Simulation summary

RhH* on the Si-terminated RhSi(011) surface (MnP structure type, axes b < a < c) | optB88-vdW//rev-vdW-DF2 (remark: the same calculation in rev-vdW-DF2 missed its lab check) | formation energy relative to Rh(s) and H2(g) 0.24 eV
clean Cu(111), reaction HfCp(NMe2)3 → C11H22HfN3* + H* (by C-H scission; HfCp(NMe2)3 = (cyclopentadienyl)tris(dimethylamido)hafnium) at a full inhibitor layer of hexafluoroacetylacetone (enol) (bound by Hhfac → C5HO2F6* + ½ H2; 2.7 per nm²), 1.48 nm² cell, gas at 10 Pa | transition-state theory on r2SCAN+rVV10 (remark: not checked against measurements; a product has no bond to the surface, and might desorb; an unconfirmed saddle; assumes that the H is carried off; the inhibitors move aside, over an unknown barrier; with estimated vibrations) | log₁₀ of the net reaction rate per surface site (s⁻¹) at 150 °C, side reactions ignored -8.8 | log₁₀ of the net reaction rate per surface site (s⁻¹) at 250 °C, side reactions ignored -7.6 | log₁₀ of the net reaction rate per surface site (s⁻¹) at 350 °C, side reactions ignored -6.8